## ZnBe3Te4 (P-43m)
DFT-r2SCAN results
ρ: 5.19 g cm⁻³
E_compound − E_competing phases: 16 meV per atom
crystal binding energy relative to isolated atoms: 3.22 eV per atom

## BaCa2O3 (P-3m1)
DFT-r2SCAN results
ρ: 4.58 g cm⁻³
E_compound − E_competing phases: 88 meV per atom
crystal binding energy relative to isolated atoms: 5.43 eV per atom

## pyrochlore Lu2V2O7 (Fd-3m)
r²SCAN+U results
ρ: 7.71 g cm⁻³
E_compound − E_competing phases: 35 meV per atom

## Mg2FeIr5B2 (P4/mbm)
r²SCAN+rVV10 results
ρ: 14.19 g cm⁻³
E_compound − E_competing phases: -51 meV per atom
crystal binding energy relative to isolated atoms: 6.38 eV per atom
density of states at the Fermi energy: 0.27 per eV per atom

## AgO8TmW2 (P2/c)
DFT-r2SCAN results
ρ: 8.58 g cm⁻³
E_compound − E_competing phases: 23 meV per atom

## O2Zr5 (C2/c)
DFT-r2SCAN results
ρ: 6.77 g cm⁻³
E_compound − E_competing phases: 6 meV per atom
crystal binding energy relative to isolated atoms: 6.59 eV per atom
density of states at the Fermi energy: 0.34 per eV per atom

## SmGeO (R-3m)
vdW-DF3-opt2 results
ρ: 7.14 g cm⁻³
E_compound − E_competing phases: 6 meV per atom

## LiSn15Te16 (Im-3m), no spin
r²SCAN+rVV10 results
ρ: 6.38 g cm⁻³
crystal binding energy relative to isolated atoms: 3.25 eV per atom
density of states at the Fermi energy: 0.235 per eV per atom

## NTiZr (Pmmn)
DFT-r2SCAN results
ρ: 5.86 g cm⁻³
E_compound − E_competing phases: 73 meV per atom
crystal binding energy relative to isolated atoms: 6.40 eV per atom
density of states at the Fermi energy: 0.61 per eV per atom

## tribarium silicate (Ba3SiO5) (I4/mcm)
r²SCAN+rVV10 results
ρ: 5.84 g cm⁻³
E_compound − E_competing phases: -10 meV per atom
crystal binding energy relative to isolated atoms: 6.09 eV per atom

## AlCuOSe (P4/nmm)
DFT-HSE06 results
ρ: 5.71 g cm⁻³
E_compound − E_competing phases: 443 meV per atom

## BiKNa2 (Fm-3m)
DFT-r2SCAN results
ρ: 4.02 g cm⁻³
E_compound − E_competing phases: -7 meV per atom
crystal binding energy relative to isolated atoms: 1.85 eV per atom